| crystal | space group | method | net magnetic moment μ [μB/atom] |
|---|---|---|---|
| Au1 Cs1 Se2 Te1 | No. 12 | r2SCAN+rVV10 | 0.00 |